LuGaPAs [Pmm2], -1.6% (010) biaxial strain | PET-OMat-S (machine-learned potential) | volume per atom: 26.1 Å3/atom
CaZrSi2 [Amm2], +2% biaxial strain in the (001) plane, other dimensions held | GGA-PBEsol | DOS at the Fermi level: 0.498 states/eV per atom | average electron speed at the Fermi level: 4.001 10⁵ m/s | strain-induced change in total energy: 12.06 meV per atom | ⟨σ∥⟩ (tension positive): 4.697 GPa